| Formula | Symmetry | Functional | Formation energy from the elements [eV atom⁻¹] |
|---|---|---|---|
| Na5Nd4Au(BO3)6 | Cm, monoclinic | r2SCAN meta-GGA | -2.75 |
| lead rhodium sulfide Pb15RhS32 | I4, tetragonal | HSE06 hybrid DFT | -0.31 |
| rubidium telluride RbTe3 | Cmcm, orthorhombic | r2SCAN+rVV10 | -0.45 |
| BaMg2Cl6 | P-31m | r2SCAN meta-GGA | -2.40 |